DFT results

Ti2Si2MoC5 [R3m, #160], V_C (q = 0) (next to 1 Mo and 3 Si), 40-atom supercell, elemental reference states by PBEsol → formation energy 1.08 eV
Ga4Al4N7P [Cm, #8], Ga_Al (q = 0) (site 4 of 4), 32-atom supercell, elemental reference states by PBEsol+D3(BJ) (remark: doubtful: it includes the strain energy of another functional's geometry) → formation energy 1.67 eV
Ga3Al3PAs5 [Pm, #6], Al_i (q = 0), 24-atom supercell, elemental reference states by LAK (remark: doubtful: it includes the strain energy of another functional's geometry) → formation energy 3.89 eV
Mg3Y3PdGa2 [P31m, #157], Pd_Mg (q = 0), 27-atom supercell, elemental reference states by r2SCAN+SOC (remark: doubtful: it includes the strain energy of another functional's geometry) → formation energy -0.23 eV
Ba3SrAu4 [Im-3m, #229], N_i (q = 0), 32-atom supercell, elemental reference states by PBEsol → formation energy 0.30 eV
Y3Sc2InN6 [P4mm, #99], V_Y (q = 0) (site 2 of 3), 48-atom supercell, elemental reference states by PBEsol (remark: doubtful) → formation energy 8.70 eV
Ga2Al5As7 [Cm, #8], As_i (q = 0), 42-atom supercell, elemental reference states by LDA (remark: doubtful: it includes the strain energy of another functional's geometry) → formation energy 3.37 eV
OsClBr3 [Cc, #9], V_Os (q = 0), 30-atom supercell, elemental reference states by SevenNet-l3i5 (machine-learned potential) (remark: doubtful: it includes the strain energy of another functional's geometry) → formation energy 0.99 eV
BaSbAsO6 [P312, #149], H_i (q = 0), 27-atom supercell, elemental reference states by HSE06 (remark: doubtful: it includes the strain energy of another functional's geometry) → formation energy 1.16 eV
CaYSc2Se4 [P2/m, #10], V_Se (q = 0) (next to 1 Ca, 3 Sc and 2 Y), 32-atom supercell, elemental reference states by PET-MAD-S 1.6 (machine-learned potential) → formation energy 4.25 eV
Ca2ZrPd9 [P4/mmm, #123], Zr_i (q = 0), 24-atom supercell, elemental reference states by HSE06 (remark: doubtful: it includes the strain energy of another functional's geometry) → formation energy 1.81 eV
Mg2Cd2S3Te [Cmmm, #65], V_S (q = 0) (next to 4 Cd and 2 Mg), 32-atom supercell, elemental reference states by PBEsol → formation energy 2.56 eV
AgIn2Ga9 [P4/mmm, #123], V_Ga (q = 0) (site 2 of 4), 24-atom supercell, elemental reference states by HSE06 (remark: doubtful: it includes the strain energy of another functional's geometry) → formation energy -0.03 eV
In2GaTe2Se [I4mm, #107], Se_Te (q = 0) (next to 1 Ga and 5 In), 30-atom supercell, elemental reference states by HSE06 (remark: doubtful: it includes the strain energy of another functional's geometry) → formation energy -0.28 eV
Zr5Ti3N8 [P2/m, #10], Ti_Zr (q = 0) (site 3 of 3), 32-atom supercell, elemental reference states by MACE-MPA-0 (machine-learned potential) → formation energy 0.14 eV
NbMo3S2Se6 [Cm], neutral Se-on-Mo antisite (site 1 of 3), 24-atom cell, from the pure elements by rev-vdW-DF2 → formation energy 5.00 eV
CaRuBi2O8 [P2/m], neutral O vacancy (site 1 of 3), 24-atom cell, from the pure elements by MACE-MPA-0 (machine-learned potential) (remark: doubtful) → formation energy 0.85 eV
Ti2Ru3Ga [P4/mmm, #123], V_Ti (q = 0), 24-atom supercell, elemental reference states by MACE-MPA-0 (machine-learned potential) → formation energy 4.51 eV
Pd4Au3Al [I4/mmm, #139], Au_Al (q = 0), 32-atom supercell, elemental reference states by HSE06 (remark: doubtful: it includes the strain energy of another functional's geometry) → formation energy 2.56 eV
Ru6CoCuAl8 [P4/mmm], neutral Ru vacancy (site 1 of 4), 32-atom cell, from the pure elements by LDA (remark: doubtful: it includes the strain energy of another functional's geometry) → formation energy 1.45 eV
BeCd3Zn2Te6 [P1, #1], Li_i (q = 0), 24-atom supercell, elemental reference states by r2SCAN (remark: doubtful: it includes the strain energy of another functional's geometry) → formation energy 0.69 eV
Ca3Mg3In2 [P-62m], neutral Mg-on-In antisite, 24-atom cell, from the pure elements by r2SCAN+rVV10 (remark: doubtful: it includes the strain energy of another functional's geometry) → formation energy 1.10 eV
Cs2Ag2ZrS3Se [P1], neutral Ag vacancy (site 1 of 2), 36-atom cell, from the pure elements by HSE06 (remark: doubtful: it includes the strain energy of another functional's geometry) → formation energy 1.93 eV
Y2MnSi2 [C2/m, #12], V_Si (q = 0) (next to 3 Mn, 1 Si and 5 Y), 30-atom supercell, elemental reference states by MACE-MPA-0 (machine-learned potential) → formation energy 2.94 eV